When SrSnSe2 [R-3m] is calculated with DFT (PBEsol), the ΔH<sub>f</sub> is -1.21 eV atom⁻¹.
When BaLaBS<sub>4</sub> [#12] is calculated with SevenNet-0 (machine-learned potential), the ΔH<sub>f</sub> is -1.61 eV atom⁻¹.
When NbIrSn [#216] is calculated with DFT (LDA), the ΔH<sub>f</sub> is -0.55 eV atom⁻¹.
When Mg<sub>2</sub>Al<sub>3</sub>InO<sub>8</sub> [#8] is calculated with optPBE-vdW, the ΔH<sub>f</sub> is -2.82 eV atom⁻¹.
When Ti2Zr3WC3 [P3m1] is calculated with DFT (PBEsol), the ΔH<sub>f</sub> is -0.52 eV atom⁻¹.
We ran SCAN on HfTiZnIn [#99] (remark: doubtful: it includes the strain energy of another functional's geometry) and found that its ΔH<sub>f</sub> is -0.27 eV atom⁻¹.
We ran DFT (PBEsol) on SrTaIr<sub>2</sub>Al [#119] and found that its ΔH<sub>f</sub> is -0.54 eV atom⁻¹.
When HfSc<sub>3</sub>Co<sub>2</sub> [#42] is calculated with hybrid DFT (HSE06), the ΔH<sub>f</sub> is -0.05 eV atom⁻¹.
We ran DFT (PBEsol) on Mg<sub>2</sub>AlTaO<sub>6</sub> [#225] and found that its ΔH<sub>f</sub> is -2.54 eV atom⁻¹.
We ran LAK on Mg<sub>2</sub>Zn<sub>2</sub>Se<sub>3</sub>Te [#8] (remark: doubtful: it includes the strain energy of another functional's geometry) and found that its ΔH<sub>f</sub> is -1.01 eV atom⁻¹.
When TaWSi2C4 [P3m1] is calculated with MACE-MPA-0 (machine-learned potential), the ΔH<sub>f</sub> is 0.01 eV atom⁻¹.
We ran DFT (PBEsol) on LaIrCo<sub>2</sub> [#12] (remark: doubtful: it relaxed to a cell whose proportions differ from the given one's by over 8%) and found that its ΔH<sub>f</sub> is -0.19 eV atom⁻¹.
When CsBrF2 [R-3m] is calculated with DFT (PBEsol), the ΔH<sub>f</sub> is -1.86 eV atom⁻¹.
We ran DFT (r2SCAN) on PtAlSn [#216] and found that its ΔH<sub>f</sub> is -0.71 eV atom⁻¹.
When CsNaAg2Se2 [P-3m1] is calculated with DFT (PBEsol), the ΔH<sub>f</sub> is -0.63 eV atom⁻¹.
When CsLiMnTe<sub>2</sub> [#119] is calculated with DFT (r2SCAN) (remark: not the ground state), the ΔH<sub>f</sub> is -1.10 eV atom⁻¹.
We ran SevenNet-l3i5 (machine-learned potential) on Pb<sub>2</sub>GeSSe<sub>2</sub> [#44] and found that its ΔH<sub>f</sub> is -0.42 eV atom⁻¹.
When VSnS<sub>2</sub>Te<sub>2</sub> [#156] is calculated with DFT (r2SCAN) (remark: doubtful: it includes the strain energy of another functional's geometry), the ΔH<sub>f</sub> is -0.48 eV atom⁻¹.
When Fe<sub>3</sub>PdP [#221] is calculated with SCAN, the ΔH<sub>f</sub> is 0.32 eV atom⁻¹.
We ran MACE-MPA-0 (machine-learned potential) on SrMg<sub>2</sub>Hf<sub>2</sub>O<sub>7</sub> [#139] and found that its ΔH<sub>f</sub> is -3.29 eV atom⁻¹.
We ran RPA@r2SCAN on KIrSe<sub>2</sub> [#164] and found that its ΔH<sub>f</sub> is -0.75 eV atom⁻¹.
We ran SCAN on Zr6Ti4CuAg [I4/mmm] (remark: doubtful: it includes the strain energy of another functional's geometry) and found that its ΔH<sub>f</sub> is -0.02 eV atom⁻¹.
When MoNi3 [R-3m] is calculated with MACE-MPA-0 (machine-learned potential), the ΔH<sub>f</sub> is 0.13 eV atom⁻¹.
When SrTlClBr<sub>2</sub> [#11] is calculated with DFT (PBEsol), the ΔH<sub>f</sub> is -1.80 eV atom⁻¹.
We ran DFT (PBEsol) on Rh2FeSb [I4/mmm] and found that its ΔH<sub>f</sub> is -0.21 eV atom⁻¹.
When BaPbCdO<sub>2</sub>Br<sub>2</sub> [#8] is calculated with DFT (r2SCAN), the ΔH<sub>f</sub> is -1.85 eV atom⁻¹.
When In<sub>2</sub>Ga<sub>3</sub>P<sub>3</sub>S<sub>3</sub> [#25] is calculated with DFT (PBEsol), the ΔH<sub>f</sub> is -0.46 eV atom⁻¹.
When Sr<sub>2</sub>MgCdAl<sub>8</sub> [#71] is calculated with PBEsol+D3(BJ) (remark: doubtful: it includes the strain energy of another functional's geometry), the ΔH<sub>f</sub> is -0.09 eV atom⁻¹.
We ran r2SCAN+rVV10 on BeCd<sub>3</sub>S<sub>2</sub>Se<sub>2</sub> [#160] (remark: doubtful: it includes the strain energy of another functional's geometry) and found that its ΔH<sub>f</sub> is -0.77 eV atom⁻¹.
We ran hybrid DFT (HSE06) on KCdSb [#194] and found that its ΔH<sub>f</sub> is -0.47 eV atom⁻¹.
When Ag<sub>3</sub>PtCu<sub>2</sub>Al<sub>2</sub> [#69] is calculated with hybrid DFT (HSE06), the ΔH<sub>f</sub> is -0.22 eV atom⁻¹.
We ran DFT (PBEsol) on CdLaZnIn2 [I4mm, No. 107] and found that its ΔH<sub>f</sub> is -0.39 eV atom⁻¹.